Simulation summary

bare Cu(111), surface Cu atom (bonded to 9 Cu, and to B of the adsorbate; level with the adsorbate-free surface's top heavy atom; one of 3 alike) beside reacted BI3 (split into BI (on Cu) and 2 × I (on Cu)), coverage 1.14 per nm² by r2SCAN ΔSCF on r2SCAN+rVV10 geometries (remark: its lab check passed, but had no case like this; other products may be lower) -> core-level Cu 2p3/2 binding energy (from the Fermi level, calibrated to one measured line) 933.03 eV, core-level Cu 2p3/2 binding-energy shift (relative to the substrate's own line) 0.23 eV, initial-state part of the Cu 2p3/2 shift (relative to the substrate's own line) 0.39 eV, final-state (screening) part of the Cu 2p3/2 shift (relative to the substrate's own line) -0.16 eV